{"compound": "hydrogen-covered InN(000-1)", "system": "reaction Ga(C2H5)3(g) + H* → Ga(C2H5)2* + C2H6(g) (exchange with a surface group; the molecule's C atom bonds to the surface group's H atom, and the rest of the molecule stays on the surface) at a surface N atom, three-quarters of the surface atoms H-terminated, A = 1.30 nm² per cell", "method": "transition-state theory on r2SCAN+rVV10", "remark": "not checked against measurements", "lg(k/s⁻¹), adsorbed state → TS, at 400 °C": 3.4, "lg(k/s⁻¹), adsorbed state → TS, at 550 °C": 5.3, "lg(k/s⁻¹), adsorbed state → TS, at 700 °C": 6.5}
{"compound": "β-Si3N4(0001) slab with 6.0 NH2 and 6.0 NH surface sites per nm²", "system": "reaction Si-N-H* + AlCl3 → Si-N-AlCl2* + HCl (next cycle's ligand exchange; following N-H* + SiCl4 → N-SiCl3* + HCl and then N-SiCl3* + NH3 → N-SiCl2(NH2)* + HCl and then N-SiCl2(NH2)* + NH3 → N-SiCl(NH2)2* + HCl and then N-SiCl(NH2)2* + NH3 → N-Si(NH2)3* + HCl; the grafted Si is bonded to one NH of the surface), 1.50 nm² surface cell", "method": "transition-state theory on HSE06-D3(BJ)//r2SCAN+rVV10 with a ωB97M-V cluster correction", "remark": "r2SCAN+rVV10 missed its lab check on barriers; the products lie above the transition state", "log10(kf/s⁻¹) at 100 °C starting from the adsorbed pre-reaction complex": 1.3, "log10(kf/s⁻¹) at 200 °C starting from the adsorbed pre-reaction complex": 3.6, "log10(kf/s⁻¹) at 300 °C starting from the adsorbed pre-reaction complex": 5.1, "log10(kf/s⁻¹) at 400 °C starting from the adsorbed pre-reaction complex": 6.2}
{"compound": "H:Si(001)-2×1", "system": "reaction GeH3SiH3(g) + H* → SiH3* + GeH4(g) (exchange with a surface group; the molecule's Si atom gives one of its own H atoms to the leaving group, and takes the surface's) at a surface Ge atom next to Si, 2.36 nm² surface cell", "method": "transition-state theory on r2SCAN+rVV10", "remark": "not checked against measurements", "log10(kf/s⁻¹) at 800 °C starting from the adsorbed pre-reaction complex": 4.1, "log10(kf/s⁻¹) at 1000 °C starting from the adsorbed pre-reaction complex": 5.6}
{"compound": "4H-SiC(000-1) with single-bilayer steps and hydrogen passivation everywhere but the reaction site", "system": "reaction BH2* → BH* + H* (decomposition of an adsorbed fragment; the group's H moves to a surface Si atom that is two bonds from its site) at two neighbouring atoms of a step's edge (Si-BH2 and bare Si), surface cell area 2.62 nm²", "method": "transition-state theory on HSE06-D3(BJ)//r2SCAN+rVV10", "remark": "r2SCAN+rVV10 missed its lab check on barriers; a higher saddle may lie on the way", "log₁₀ of the first-order rate constant for barrier crossing at 1100 °C, in s⁻¹": 10.5, "log₁₀ of the first-order rate constant for barrier crossing at 1350 °C, in s⁻¹": 10.8, "log₁₀ of the first-order rate constant for barrier crossing at 1600 °C, in s⁻¹": 11.1}
{"compound": "Ge(111), with one H on each top Ge atom", "system": "etch step (*Ge)SiHF2 → *GeH + SiF2(g) (SiF2 leaving), 1.25 nm² cell", "method": "transition-state theory on RPBE//r2SCAN+rVV10", "remark": "r2SCAN+rVV10 missed its lab check on barriers", "base-10 logarithm of the rate constant k (s⁻¹) for crossing the activation barrier at 25 °C": -24.2, "base-10 logarithm of the rate constant k (s⁻¹) for crossing the activation barrier at 250 °C": -8.2, "base-10 logarithm of the rate constant k (s⁻¹) for crossing the activation barrier at 600 °C": 0.4}
{"compound": "clean InSb(110) surface", "system": "reaction PH2C(CH3)3(g) → PHC(CH3)3* + H* (dissociative adsorption; PHC(CH3)3 goes to the In atom and H to the Sb atom) at two bonded surface atoms (bare In and bare Sb), surface cell area 1.80 nm²", "method": "transition-state theory on ωB97M-V//r2SCAN+rVV10", "remark": "r2SCAN+rVV10 missed its lab check on barriers", "lg(k/s⁻¹), adsorbed state → TS, at 300 °C": -2.8, "lg(k/s⁻¹), adsorbed state → TS, at 400 °C": -0.4, "lg(k/s⁻¹), adsorbed state → TS, at 500 °C": 1.3}
{"compound": "α-cristobalite SiO2(101) with 4.9 single silanols per nm²", "system": "etch step (*O)3Si(OH) + HF(g) + H2O(g) → (*O)3SiF + H2O(g) + H2O(g) (HF replacing OH, with H2O as the proton's relay), 1.63 nm² cell", "method": "transition-state theory on RPBE//r2SCAN+rVV10", "remark": "r2SCAN+rVV10 missed its lab check on barriers; a lower path may exist; this method's largest rise lies between other states", "log10 of the rate coefficient in s⁻¹ for crossing the activation barrier from the adsorbed state, 25 °C": -4.2, "log10 of the rate coefficient in s⁻¹ for crossing the activation barrier from the adsorbed state, 250 °C": 3.8, "log10 of the rate coefficient in s⁻¹ for crossing the activation barrier from the adsorbed state, 600 °C": 8.1}
{"compound": "hydroxylated β-Ga2O3(010) with 5.8 terminal and 5.8 bridging OH/nm²", "system": "reaction O-H* + AlCl3 → O-AlCl2* + HCl (first ligand exchange), surface cell area 1.37 nm²", "method": "transition-state theory on rev-vdW-DF2//r2SCAN+rVV10", "remark": "r2SCAN+rVV10 missed its lab check on barriers; a lower path may exist; the products lie above the transition state; the saddle may be that of another motion", "decadic logarithm of the kinetic constant in 1/s for an intermediate crossing the barrier at 100 °C": 1.4, "decadic logarithm of the kinetic constant in 1/s for an intermediate crossing the barrier at 200 °C": 4.1, "decadic logarithm of the kinetic constant in 1/s for an intermediate crossing the barrier at 300 °C": 5.8, "decadic logarithm of the kinetic constant in 1/s for an intermediate crossing the barrier at 400 °C": 7.0}
{"compound": "otherwise uncovered (2×1) Si(001) with SB steps in the rebonded configuration", "system": "reaction GeH3* → GeH2* + H* (decomposition of an adsorbed fragment; the group's H moves to a surface Si atom that is two bonds from its site, and its Ge atom bonds to a surface Si atom that is bonded to its site) at two neighbouring rebonded atoms at a step's foot (Si-GeH3 and Si-H), surface cell area 4.73 nm²", "method": "transition-state theory on r2SCAN+rVV10", "remark": "this method missed its lab check on barriers; a bare dimer is flat rather than buckled in some state; a spin crossing wasn't calculated; its electronic state is in doubt; the steps were kept buckled, though a level form with spins is lower in some methods", "log₁₀ of the first-order rate constant for barrier crossing at 400 °C, in s⁻¹": 9.0, "log₁₀ of the first-order rate constant for barrier crossing at 600 °C, in s⁻¹": 9.9, "log₁₀ of the first-order rate constant for barrier crossing at 800 °C, in s⁻¹": 10.4, "log₁₀ of the first-order rate constant for barrier crossing at 1000 °C, in s⁻¹": 10.8}
{"compound": "InF3(01-12)", "system": "ligand transfer F* + AlCl(CH3)2 → Cl* + AlF(CH3)2, which hands Cl to a top In atom (originally bonded to 6 F; already with 1 Cl in place of as many F), surface unit cell of 1.17 nm²", "method": "transition-state theory on RPBE//r2SCAN+rVV10", "remark": "r2SCAN+rVV10 missed its lab check on barriers; a barrierless path may exist; a higher saddle may lie on the way; a lower path may exist; other bonds change too; the barrier may be largely the molecule's release from another site", "log10 of the rate coefficient in s⁻¹ for crossing the activation barrier from the adsorbed state, 150 °C": -10.1, "log10 of the rate coefficient in s⁻¹ for crossing the activation barrier from the adsorbed state, 250 °C": -5.8, "log10 of the rate coefficient in s⁻¹ for crossing the activation barrier from the adsorbed state, 350 °C": -2.9}
{"compound": "OH-covered bixbyite In2O3(111), bridging OH site density 3.4 per nm²", "system": "reaction O-InMe2* + O3 → O-InMe(CH2-OOOH)* (oxidant's insertion; following O-H* + InMe3 → O-InMe2* + CH4; the grafted In is bonded to one O and one OH of the surface), surface cell area 1.78 nm²", "method": "transition-state theory on rev-vdW-DF2//r2SCAN+rVV10", "remark": "not checked against measurements; a higher saddle may lie on the way; a lower path may exist; one determinant describes ozone poorly", "lg(k/s⁻¹), adsorbed state → TS, at 300 °C": 8.0, "lg(k/s⁻¹), adsorbed state → TS, at 400 °C": 8.9}
{"compound": "amorphous HfF4", "system": "ligand transfer F* + Zn(C2H5)2 → C2H5* + ZnF(C2H5), which hands C2H5 to a top Hf atom (originally bonded to 6 F), 1.39 nm² cell", "method": "transition-state theory on HSE06-D3(BJ)//r2SCAN+rVV10", "remark": "r2SCAN+rVV10 missed its lab check on barriers; one site of one small amorphous model; the products lie above the transition state", "log10 of the rate coefficient in s⁻¹ for crossing the activation barrier from the adsorbed state, 150 °C": 10.1, "log10 of the rate coefficient in s⁻¹ for crossing the activation barrier from the adsorbed state, 250 °C": 10.5, "log10 of the rate coefficient in s⁻¹ for crossing the activation barrier from the adsorbed state, 350 °C": 10.9}